Computed values

r2SCANh predicts that V2SiO5 (P-1) (remark: the magnetic order is undecided) has a net magnetic moment μ of 0.0 Bohr magnetons per atom. DFT-r2SCAN gives Y5MgAl3 (P63/mcm) a net magnetic moment μ of 0.0 Bohr magnetons per atom.